Computed values

Calculations on VHf₃S₄Se₄ in Pm, no. 6 with PBEsol+DMFT yield a highest long-lived on-site d-electron moment in the paramagnetic (PM) phase of 1.134 μ_B and a maximum equal-time d-shell moment of 2.000 μ_B.
Calculations on Rb2PdHg2Cl8 in C2/m with PBEsol+DMFT yield a highest long-lived on-site d-electron moment in the paramagnetic (PM) phase of 0.035 μ_B and a maximum equal-time d-shell moment of 0.807 μ_B.
Calculations on a tungsten-for-molybdenum substitution (W_Mo) (14-fold site) in RhMo₃Nb₄ in Pmmm, no. 47 (substitution level 1/12) with r²SCAN yield a cell parameter a of 3.220 Å, a b-axis lattice constant of 4.549 Å, a lattice parameter c of 9.014 Å, an average bond length at the dopant site (14 nearest neighbors) of 2.964 Å and a relative change in volume per atom of 0.075 %.
With PET-MAD-S 1.6 (machine-learned potential), we obtain for CuRuCaSi₂ in I4̄m2, no. 119 (remark: without LO-TO splitting) a maximum zone-center phonon frequency (no LO-TO splitting) of 360 cm^-1.
Calculations on the PdTa₈(100) surface in I4/mmm, no. 139 (d_slab = 9.6 Å) with r²SCAN yield a γ_surf of 3.3 J/m².
With r²SCAN, we obtain for Ag₇Au₃ in C2/m, no. 12 (remark: doubtful) an electronic density of states near the Fermi level (within about 0.2 eV) of 0.222 states/eV per atom.
With GGA-PBEsol, we obtain for a niobium-for-scandium substitution (Nb_Sc) in B1 scandium monosulfide (substitution level 1/16) (remark: doubtful) a substitution energy of 2.7 eV.
With r²SCAN, we obtain for a (11-20) film of LaAl2Ge2 (about 8 Å thick) a vacuum work function of 3.7 eV.
Calculations on the ZnFe₄Hf₅(110) surface in P4/mmm, no. 123 (d_slab = 4.4 Å) with r²SCAN yield a vacuum work function of 4.0 eV.
With HSE, we obtain for the AlGaSc₂N₄(010) surface in C2/m, no. 12 (d_slab = 7.7 Å) a conduction band minimum below the vacuum level of 2.3 eV.
Calculations on the Mo₃Nb₂(101̄1) surface in R3̄m, no. 166 (d_slab = 11.2 Å) with HSEsol yield a calculated E_gap of 0.0 eV.
Calculations on Co₄Ca₄B₃C in I4mm, no. 107 with SevenNet-0 (machine-learned potential) yield a compression modulus of 53 GPa.
Calculations on Ru₂TbP₂ in I4/mmm, no. 139 with PBEsol+U+SOC yield an electronic density of states near the Fermi level (within about 0.2 eV) of 0.390 states/eV per atom, a highest spin magnetic moment among all atomic sites of 5.876 μ_B and a highest atom-resolved orbital moment mL in absolute value of 1.329 μ_B.
With GGA-PBEsol, we obtain for the AuCsSe₃(100) surface in C2/c, no. 15 (d_slab = 9.1 Å) a conduction band minimum below the vacuum level of 3.6 eV.
Calculations on a phosphorus-for-oxygen substitution (P_O) (site 2 of 2) in m-lanthanum niobate (substitution level 1/16) with evGW0@r2SCAN yield a calculated gap between the highest occupied and lowest unoccupied levels of 1.972 eV.
Calculations on the (10-10) surface of MoNi3 in P63/mmc (8.7 Å film) with GGA-PBEsol yield an electronic density of states near the Fermi level (within about 0.2 eV) of 0.910 states/eV per atom.
With MACE-MPA-0 (machine-learned potential), we obtain for ScU3Re8 in P3m1 a maximum phonon frequency at Γ (simulation cell) of 240.7 cm^-1.
Calculations on the Pb₂SrCs₂Se₄(010) surface in C2/m, no. 12 (d_slab = 8.6 Å) with HSE yield a calculated lowest direct band-gap energy E_dir of 2.527 eV.
With DFT-LDA, we obtain for the NiPt₂Fe(100) surface in I4̄m2, no. 119 (d_slab = 7.4 Å) a total magnetic moment per atom of 1.1 Bohr magnetons per atom.
Calculations on the neutral gallium vacancy (V_Ga) (site 4 of 6) in Ga₆InAs₇ in R3m, no. 160 (relative to the pure elements, supercell of 42 atoms) with GGA-PBEsol (remark: doubtful: it relaxed to a cell whose proportions differ from the given one's by over 8%) yield a formation energy of 3.2 eV.
Calculations on the VMnInF₆(112̄0) surface in P312, no. 149 (d_slab = 5.5 Å) with GGA-PBEsol yield a γ_surf of 0.2 J/m².
With rVV10, we obtain for a 2D slab of SbAsO₃ in P2₁/c, no. 14 (2 ML) a valence band maximum below the vacuum level of 5.9 eV.
Calculations on the Cd₂Pb₄Se₅Te(101̄0) surface in P3̄m1, no. 164 (d_slab = 7.4 Å) with HSE yield a conduction band minimum below the vacuum level of 3.8 eV.
With rVV10, we obtain for a neutral antimony-on-copper antisite defect (Sb_Cu) in Cu₂YSb₂S₂O₄ in I4/mmm, no. 139 (44-atom supercell) an electronic density of states near the Fermi level (within about 0.4 eV) of 0.247 states/eV per atom.